First-principles data

Formula & Symmetry & Method & Result \\
\hline
Pt₃Se₆Sn₂ & No. 160 & HSE06 & ΔHf -0.51 eV atom⁻¹ \\
Cs3Li2GeAs3 & P-62m & r²SCAN+rVV10 & ρ 4.20 g/cc; signed distance to the hull of all other phases (positive above) 36 meV/atom; E_coh 2.71 eV atom⁻¹ \\
Nb₂O₅Sr & No. 141 & PBEsol & total magnetic moment per atom 0.00 μ_B/atom \\
Ti3Ta2S7 & P3m1 & r²SCAN+D4 & V/N 17.4 Å3/atom \\